Simulation summary

GaCuRhTi (space group F-43m) by r2SCAN+rVV10 -> volume per atom 13.7 Å3/atom
CdCu2GeTeSe3 (space group Cm) by PET-OMat-S+D3(BJ) (machine-learned potential) -> G$_{VRH}$ 19.90 GPa, Hill-averaged Young's modulus 53.72 GPa, ν$_{VRH}$ 0.350, polycrystalline longitudinal sound velocity 3.846 km s⁻¹, transverse acoustic velocity v$_T$ in polycrystalline form 1.848 km s⁻¹, Debye temperature Θ$_D$ from the average sound velocity 214.1 K